Calculated properties

When unstrained Fe0.5Ni0.5 (alloy, Fm-3m) is measured, the saturation moment per atom is 1.56 μB (single crystal, 300 K, disordered, volume magnetization). HSE12s predicts that L10 NiFe (P4/mmm) (+4.5% shear strain between [001] and [110]) has a net magnetic moment of 2.0 μB/atom.